Computed values

Q: What does LAK on r2SCAN geometries give for a Zn atom (neighbours O at 1.87, 1.91, 2.09 and 2.35 Å; H at 1.82 Å; nearest metal Ga at 3.08 Å; 1.82 Å from the defect) at interstitial H (charge 0; as H on metal; nearest metals Zn at 1.8 Å, Zn at 1.8 Å, Zn at 3.4 Å, Zn at 3.4 Å and Ga at 3.5 Å) in amorphous InGaZnO₄ with a low mass density of 5.53 g cm⁻³ (remark: a learned potential made the glass; the isotropic part lacks core polarization; this form is never the stable one in HSE06)?
A: The isotropic ⁶⁷Zn hyperfine coupling is -52.9 MHz, the principal ⁶⁷Zn hyperfine value (smallest in size) is -36.0 MHz, the principal ⁶⁷Zn hyperfine value (middle in size) is -53.4 MHz and the principal ⁶⁷Zn hyperfine value (largest in size) is -69.3 MHz.

Q: What does HSE06 on r2SCAN geometries give for a Zn atom (neighbours O at 1.93, 1.98, 1.99, 2.30 and 2.37 Å; H at 1.68 Å; nearest metal Zn at 3.00 Å; 1.68 Å from the defect) at interstitial H (charge 0; as H on metal; nearest metals Zn at 1.7 Å, Zn at 2.4 Å, Ga at 2.6 Å, Zn at 2.9 Å and Ga at 3.0 Å) in a-GaZnO (Ga:Zn = 1:1) (remark: a learned potential made the glass; the isotropic part lacks core polarization; this form is never the stable one in HSE06)?
A: The isotropic ⁶⁷Zn hyperfine coupling is -45.6 MHz, the principal ⁶⁷Zn hyperfine value (smallest in size) is -23.3 MHz, the principal ⁶⁷Zn hyperfine value (middle in size) is -45.7 MHz and the principal ⁶⁷Zn hyperfine value (largest in size) is -67.7 MHz.

Q: What does r2SCAN give for a Zn atom (neighbours O at 1.93, 1.94 and 2.23 Å; nearest metal Zn at 2.61 Å; 1.74 Å from the defect) with the most spin in its sphere at an O vacancy (charge +1; the missing O was bonded to 1 In, 1 Ga and 2 Zn; nearest metals Zn at 1.7 Å, Zn at 2.0 Å, In at 2.3 Å, Ga at 2.9 Å and Ga at 3.7 Å) in amorphous In-Ga-Zn oxide (In:Ga:Zn = 1:1:2) (remark: not checked against measurements; a learned potential made the glass; the isotropic part lacks core polarization; this form is never the stable one in HSE06)?
A: The isotropic ⁶⁷Zn hyperfine coupling is 349 MHz, the principal ⁶⁷Zn hyperfine value (smallest in size) is 337 MHz, the principal ⁶⁷Zn hyperfine value (middle in size) is 341 MHz and the principal ⁶⁷Zn hyperfine value (largest in size) is 371 MHz.

Task: estimate the r2SCAN result for a Zn atom (neighbours O at 1.95, 1.96 and 2.00 Å; nearest metal Zn at 2.69 Å; 1.85 Å from the defect) at an O vacancy (charge +1; the missing O was bonded to 4 Zn; nearest metals Zn at 1.8 Å, Zn at 1.9 Å, Zn at 2.0 Å, Zn at 2.5 Å and Zn at 3.2 Å) in amorphous In-Zn oxide (In:Zn = 1:5) (remark: not checked against measurements; a learned potential made the glass; the isotropic part lacks core polarization; this form is never the stable one in HSE06).
Answer: isotropic ⁶⁷Zn hyperfine coupling 114 MHz, principal ⁶⁷Zn hyperfine value (smallest in size) 106 MHz, principal ⁶⁷Zn hyperfine value (middle in size) 108 MHz and principal ⁶⁷Zn hyperfine value (largest in size) 128 MHz

Task: estimate the LAK on r2SCAN geometries result for a Zn atom (neighbours O at 1.90, 1.92 and 1.93 Å; nearest metal Zn at 2.94 Å; 2.36 Å from the defect) at an O vacancy (charge +1; the missing O was bonded to 4 Zn; nearest metals Zn at 1.8 Å, Zn at 2.4 Å, Zn at 2.5 Å, Zn at 2.5 Å and Ga at 3.2 Å) in a-GaZnO (Ga:Zn = 1:2) (remark: not checked against measurements; a learned potential made the glass; the isotropic part lacks core polarization; this form is never the stable one in HSE06).
Answer: isotropic ⁶⁷Zn hyperfine coupling 19.8 MHz, principal ⁶⁷Zn hyperfine value (smallest in size) 13.0 MHz, principal ⁶⁷Zn hyperfine value (middle in size) 15.9 MHz and principal ⁶⁷Zn hyperfine value (largest in size) 30.4 MHz

Task: estimate the LAK on r2SCAN geometries result for a Zn atom (neighbours O at 1.97, 1.98, 1.98 and 2.00 Å; nearest metal Zn at 2.79 Å; 3.03 Å from the defect) at interstitial H (charge 0; as H on metal; nearest metals Zn at 1.7 Å, Zn at 1.7 Å, Ga at 2.9 Å, Zn at 3.0 Å and Zn at 3.1 Å) in a-GaZnO (Ga:Zn = 1:5) (remark: a learned potential made the glass; the structure isn't a minimum in HSE06; the isotropic part lacks core polarization; this form is never the stable one in HSE06).
Answer: isotropic ⁶⁷Zn hyperfine coupling -10.0 MHz, principal ⁶⁷Zn hyperfine value (smallest in size) -8.6 MHz, principal ⁶⁷Zn hyperfine value (middle in size) -9.7 MHz and principal ⁶⁷Zn hyperfine value (largest in size) -11.8 MHz

Q: What does LAK on r2SCAN geometries give for a Zn atom (neighbours O at 1.87, 2.00, 2.12, 2.18 and 2.33 Å; nearest metal Zn at 2.88 Å; 2.84 Å from the defect) at interstitial H (charge 0; as H on metal; nearest metals Zn at 1.7 Å, Zn at 1.7 Å, Ga at 2.8 Å, Zn at 2.8 Å and Zn at 3.1 Å) in amorphous 1:3:6 indium-gallium-zinc oxide (remark: a learned potential made the glass; the structure isn't a minimum in HSE06; the isotropic part lacks core polarization; this form is never the stable one in HSE06)?
A: The isotropic ⁶⁷Zn hyperfine coupling is -6.8 MHz, the principal ⁶⁷Zn hyperfine value (smallest in size) is -5.9 MHz, the principal ⁶⁷Zn hyperfine value (middle in size) is -6.9 MHz and the principal ⁶⁷Zn hyperfine value (largest in size) is -7.4 MHz.